DFT results

Within r2SCAN, tetragonal V4Ru5Ge (space group P4/mmm) is found to have a partial DOS of V 3d states at EF per eV and V atom of 1.44, a partial DOS of Ru 4d states at EF per eV and Ru atom of 0.50, a partial DOS of Ge 4s states at EF per eV and Ge atom of 0.083 and a partial DOS of Ge 4p states at EF per eV and Ge atom of 0.078. Sc2CoIn (space group P4/mmm) was studied in r2SCAN, where its G equals 52.6 GPa, its Young's modulus equals 131 GPa, its Poisson ratio (ν) equals 0.24, its ρ_calc equals 5.73 g/cm³, its B equals 84.8 GPa and its universal anisotropy equals 0.80. Within r2SCAN, cubic NiCuP (space group F-43m) is found to have a compression modulus of 164 GPa. orthorhombic ScPd3Zn2 (space group Cmmm) was studied in r2SCAN, where its g(EF) equals 0.26 per eV per atom. Within r2SCAN, monoclinic Rb3CuCd2F9 (space group C2/m) is found to have an electron effective mass along the b axis of 4.0 m₀ and an electron effective mass along a direction 18° from [101] of 8.1 m₀. Within r2SCAN+rVV10, tetragonal Cs2(N3)Cl (space group P4/mbm) is found to have an absolute value of the nuclear quadrupole coupling constant of chlorine of 0.370 MHz and a highest-frequency Cl NQR line of 0.185 MHz. Within r2SCAN, orthorhombic Ca2CuGe3 (space group Fmmm) is found to have a reflectance at 450 nm of 48 %, a reflectance at 550 nm of 47 %, a reflectance at 633 nm of 43 % and a reflectance at 650 nm of 42 %. hexagonal PuPdIn (space group P63/mmc) was studied in r2SCAN, where its formation energy equals -0.7 eV atom⁻¹. Within r2SCAN+rVV10, Sr6Sn2NF (space group Fm-3m) is found to have a formation energy of -1.4 eV atom⁻¹. tetragonal Ca2Pt4Ge3As (space group P-4m2) was studied in r2SCAN, where its per-atom electron population of the occupied Pt(5d) states equals 9.0, its EF-referenced center of mass of the occupied Pt 5d partial DOS equals -3.93 eV, its per-atom electron population of the occupied Ge(4s) states equals 1.6, its EF-referenced center of mass of the occupied Ge 4s partial DOS equals -9.22 eV, its per-atom electron population of the occupied Ge(4p) states equals 3.0 and its EF-referenced center of mass of the occupied Ge 4p partial DOS equals -3.98 eV. Within r2SCAN, orthorhombic CuAu3Zn8 (space group Fmmm) is found to have a formation energy of -0.1 eV atom⁻¹. Within r2SCAN+U, orthorhombic CaMg14FeO16 (space group Pmmm) is found to have a B/G ratio of 1.33, a compressional wave velocity of 9.35 km/s, a transverse acoustic velocity of 5.73 km/s, a mean acoustic wave velocity of 6.32 km/s, a Debye temperature of 883 K and a κ_min of 2.5 W/(m K).